First-principles data

compound & space group & case & method & result \\
\hline
Ni₃RhPt₂ & C2/m & (11-2) surface, slab: large & r2SCAN & adsorption energy of O by r2SCAN 0.43 eV \\
MoGaGe & Fdd2 & slab: large & r2SCAN & adsorption energy of O by r2SCAN -0.51 eV \\
Fe₄Ir₃Al & P2₁/m & (010) surface, slab: large & r2SCAN & adsorption energy of O by r2SCAN -0.94 eV \\
Cu3Au-type Ni₃Pt & - & (111) surface, slab: large & r2SCAN & adsorption energy of O by r2SCAN 0.13 eV \\
Pt₅Ge₂ & C2/c & (100) surface & r2SCAN & adsorption energy of O by r2SCAN 1.32 eV; adsorption energy of OH by r2SCAN -0.02 eV; adsorption energy of O less that of OH by r2SCAN 1.34 eV \\
Co₃Ni₂Pt & C2 & (010) surface, slab: large & r2SCAN & adsorption energy of O by r2SCAN -0.31 eV \\
NiFe2AsTe2 & Cmcm & (001) surface, slab: large & r2SCAN & adsorption energy of O by r2SCAN 1.46 eV; adsorption energy of OH by r2SCAN 1.06 eV; adsorption energy of O less that of OH by r2SCAN 0.40 eV \\
Sc3Te4 & I-43m & (100) surface & r2SCAN & adsorption energy of O by r2SCAN -1.99 eV; adsorption energy of CO by r2SCAN -0.80 eV; adsorption energy of O less that of CO by r2SCAN -1.19 eV \\
Os₃Ir₇Al₁₁ & Cmmm & (100) surface, slab: large & r2SCAN & adsorption energy of O by r2SCAN -0.98 eV \\
Zr2Ir6B & Fm-3m & (111) surface & r2SCAN & adsorption energy of O by r2SCAN -0.51 eV; adsorption energy of N by r2SCAN -0.22 eV; adsorption energy of N less that of O by r2SCAN 0.29 eV \\
Fe₃Co₇ & R-3m & (11-20) surface & r2SCAN & adsorption energy of O by r2SCAN -0.77 eV \\
KNaLa₂Ag(BO₃)₃ & Ima2 & (010) surface & r2SCAN & adsorption energy of O by r2SCAN 2.92 eV \\
HfCd & P4/mmm & (001) surface & r2SCAN & adsorption energy of O by r2SCAN 0.16 eV \\
Na₃Li₂Cu₅O₆F₂ & P2₁/m & (001) surface, slab: large & r2SCAN & adsorption energy of O by r2SCAN 3.71 eV; adsorption energy of OOH by r2SCAN 4.10 eV; adsorption energy of O less that of OOH by r2SCAN -0.39 eV \\
Ca2Ta3N6 & C2/m & (001) surface, slab: large & r2SCAN & adsorption energy of O by r2SCAN -1.75 eV \\
Ni₃Cu₆Ag₂Au₂Al₆ & Cmmm & (010) surface & r2SCAN & adsorption energy of O by r2SCAN 1.52 eV \\
Co₂IrPt₂ & R-3m & (0001) surface, slab: large & r2SCAN & adsorption energy of O by r2SCAN 2.36 eV \\
Pd3Au7 & P-6 & (0001) surface, slab: large & r2SCAN & adsorption energy of O by r2SCAN 2.46 eV; adsorption energy of OOH by r2SCAN 4.23 eV; adsorption energy of O less that of OOH by r2SCAN -1.76 eV \\
Co₅Pt₄ & Cmcm & (001) surface & r2SCAN & adsorption energy of O by r2SCAN 0.24 eV \\
NaSc₂Ti₄Nb₄N₁₁ & P-3m1 & (0001) surface, slab: large & r2SCAN & adsorption energy of O by r2SCAN 1.20 eV \\
post-perovskite NaIrO₃ & - & (010) surface, slab: large & r2SCAN & adsorption energy of O by r2SCAN 3.00 eV \\
Co5NiGeSi & Pmmn & (122) surface, slab: large & r2SCAN & adsorption energy of O by r2SCAN -0.30 eV \\
TiCuAg₂ & P4/nmm & (110) surface, slab: large & r2SCAN & adsorption energy of O by r2SCAN -3.26 eV \\
Co₂RhPt & Cmcm & (001) surface, slab: large & r2SCAN & adsorption energy of O by r2SCAN -0.01 eV \\